Simulation summary

Task: estimate the LDA result for a 2D form of InGa$_5$Te$_6$.
Answer: conduction band minimum below the vacuum level 3.58 eV

Q: What does PBE+D3 give for a sheet of Al2SeS (remark: doubtful)?
A: The conduction band minimum below the vacuum level is 3.99 eV.

Q: What does HSEsol give for a 2D form of Sb$_2$Te$_3$ (+1.5% in-plane biaxial strain)?
A: The conduction band minimum below the vacuum level is 4.66 eV.

Q: What does HSE06@PBE give for a 2D form of Bi$_2$Se$_2$Te (-1.6% in-plane biaxial strain)?
A: The conduction band minimum below the vacuum level is 4.21 eV.